non-crystalline Ga2O3, O atom (bonded to 3 Ga; 2.37 Å from the defect) at an O vacancy (charge +2; the missing O was bonded to 3 Ga; nearest metals Ga at 2.0 Å, Ga at 2.1 Å, Ga at 2.7 Å, Ga at 3.0 Å and Ga at 3.0 Å)
functional: r2SCAN meta-GGA
remark: such values missed their lab check; a learned potential made the glass
quadrupole coupling C_Q of ¹⁷O: 5.59 MHz
field-gradient asymmetry η: 0.32